Simulation summary

ωB97X-D3(BJ) run on reactant-side complex (gas-phase protolysis, PtF6 + HBr → PtBrF5 + HF), triplet finished: distance between the Pt and F atoms whose bond is broken in the reaction = 2.01 Å, Mayer bond order (MBO) of the Pt–F bond cleaved during the reaction = 0.43, distance between the H and Br atoms whose bond is broken in the reaction = 1.43 Å, Mayer bond order (MBO) of the H–Br bond cleaved during the reaction = 0.95, Pt–Br distance (bond formed in the reaction) = 3.45 Å, Pt–Br Mayer BO (bond made in the reaction) = 0.02
ωB97X-D3(BJ) run on the gas-phase ligand exchange PtCl2(CO)2 + SiF4 → PtClF(CO)2 + SiClF3 finished: new Pt–F bond length in the first product = 1.93 Å, first-product Mayer bond order for the newly created Pt–F bond = 0.66, Hirshfeld atomic charge of platinum in product 1 = 0.38 e, newly formed Si–Cl bond distance in product 2 = 2.00 Å, Si–Cl Mayer bond order in the second product (new bond) = 1.28, Hirshfeld charge of the silicon atom in the second product = 0.59 e
ωB97X-D3(BJ) run on prereaction complex for the ligand exchange Pt(CH3)2F4(g) + Al(CH3)3(g) → Pt(CH3)3F3(g) + Al(CH3)2F(g), singlet finished: distance between the Pt and F atoms whose bond is broken in the reaction = 1.97 Å, Mayer bond order (MBO) of the Pt–F bond cleaved during the reaction = 0.48, distance between the Al and C atoms whose bond is broken in the reaction = 1.98 Å, Mayer bond order (MBO) of the Al–C bond cleaved during the reaction = 1.00, Pt–C distance (bond formed in the reaction) = 4.19 Å, Pt–C Mayer BO (bond made in the reaction) = 0.00